- orthorhombic Mn₃Co in Pmmn, #59: HSE12 density of states within about 0.4 eV of the Fermi level 0.676 states/eV per atom
- monoclinic RbGdSeS in P2/m, #10: DFT (PBEsol) formation energy -1.82 eV per atom
- tetragonal Ga₂VPO₈ in P-4, #81, 2 + 2 superlattice: DSH onset of strong absorption (10 per μm) 8.268 eV, reflectance at 589 nm 4.245 %, refractive index at 589 nm 1.519, extinction coefficient at 589 nm 0.000, refractive index at 193 nm 1.659, extinction coefficient at 193 nm 0.000
- In2Au4BiSb in Amm2, 2 + 2 superlattice: DFT (PBEsol) formation energy -0.13 eV per atom
- LaCmCl6 in P-6: MVS largest spin moment on one atom 6.556 μB
- rhombohedral YNiCuZn in R3m, #160: DFT (PBEsol) formation energy -0.31 eV per atom
- monoclinic Sr₂In₂Sn₃ in C2/m, #12: DFT (r2SCAN) lattice constant a 12.34 Å, lattice constant b 4.636 Å, lattice constant c 7.792 Å, density 5.938 g/cm³, mean distance to the nearest neighbour 3.150 Å, β of the conventional cell 107.2 °
- MoP2 in Cmc21: PET-OMAD-S (machine-learned potential) formation energy -0.63 eV per atom
- hexagonal Zr₆FeSe₂ in P-62m, #189: DFT (LDA) density of states within about 0.4 eV of the Fermi level 0.846 states/eV per atom
- monoclinic Rh₂BiSbS₂ in P2₁, #4, 2 + 2 superlattice: DFT (PBEsol) volume 18.7 Å³ per atom
- hexagonal Mg₄NiPdAl₂ in P-6m2, #187, 3 + 3 superlattice: DFT (PBEsol) formation energy -0.36 eV per atom
- trigonal Cu₂Zn₂Ge in P-3m1, #164: DFT (r2SCAN) formation energy 0.02 eV per atom
- monoclinic ordered Zr₀.₅Ti₀.₅Se₂ in P2/m, #10: TM (remark: doubtful: it includes the strain energy of another functional's geometry) formation energy -1.27 eV per atom
- NiPtAl4 in Pmmn, 2 + 2 superlattice: MACE-MPA-0 (machine-learned potential) bulk modulus 109 GPa
- rhombohedral ZnSiP₂ (zinc silicon phosphide) in R3m, #160: DFT (r2SCAN) volume 19.1 Å³ per atom
- cubic MgCoNiIn in F-43m, #216: PET-OMat-S (machine-learned potential) bulk modulus 112 GPa
- cubic NbAlCo₄ in F-43m, #216, 1 + 1 superlattice: DFT (PBEsol) density of states within about 0.4 eV of the Fermi level 1.240 states/eV per atom
- tetragonal Lu₂NbVCo₈ in P-4m2, #115, 1 + 1 superlattice: MACE-MPA-0 (machine-learned potential) formation energy -0.13 eV per atom
- orthorhombic La₄GePTe₂ in Cmmm, #65: hybrid DFT (HSE06) volume 31.4 Å³ per atom
- orthorhombic WMnO₄ in Cmcm, #63: r²SCAN0 (remark: not the ground state) magnetic moment 0.83 μB per atom
- TaNbFe4Pt2 in P4/mmm, 1 + 1 superlattice: DFT (r2SCAN) density of states within about 0.4 eV of the Fermi level 0.536 states/eV per atom, spin polarisation near the Fermi level -72.46 %, largest spin moment on one atom 2.050 μB
- tetragonal Cr₄In in I4/m, #87: r²SCAN+rVV10 (remark: not the ground state; doubtful) reflectance at 589 nm 62.91 %, refractive index at 589 nm 5.103, extinction coefficient at 589 nm 4.218, refractive index at 193 nm 1.705, extinction coefficient at 193 nm 2.159
- tetragonal LaCePt₈ in P4/mmm, #123, 1 + 1 superlattice: optPBE-vdW calculated band gap 0.00 eV
- tetragonal Pt₆AgAu in P4/mmm, #123, 3 + 3 superlattice: DFT (r2SCAN) density of states within about 0.4 eV of the Fermi level 0.927 states/eV per atom
- tetragonal PtGaSi in P4/nmm, #129: DFT (r2SCAN) formation energy -0.57 eV per atom
- monoclinic Ti₂HfTaC₂N₂ in Cm, #8, 1 + 1 superlattice: PET-OMAD-S (machine-learned potential) formation energy -1.38 eV per atom
- monoclinic ordered Ba₀.₅Sr₀.₅O₄ in P2/m, #10, 2 + 2 superlattice: DFT (PBEsol) (remark: doubtful: the cells may differ in a second way, such as a distortion that only some of them made, so their differences needn't come from the stated change) density of states within about 0.4 eV of the Fermi level 0.780 states/eV per atom
- Pb2HfZrO6 in Amm2, 2 + 2 superlattice: DFT (r2SCAN) mean distance from Zr to its 6 nearest neighbours 2.102 Å
- rhombohedral Cs₂KCu₃AsP in R3m, #160: hybrid DFT (HSE06) volume 29.3 Å³ per atom
- orthorhombic Ca₄Pt₄ZnCd in Pmmn, #59, 2 + 2 superlattice: DFT (LDA) (remark: doubtful: it includes the strain energy of another functional's geometry) formation energy -0.85 eV per atom
- orthorhombic OsAl₂ in Pnma, #62: DFT (r2SCAN) formation energy -0.50 eV per atom
- Ni3Bi in Pm-3m: DFT (PBEsol) density of states within about 0.4 eV of the Fermi level 0.839 states/eV per atom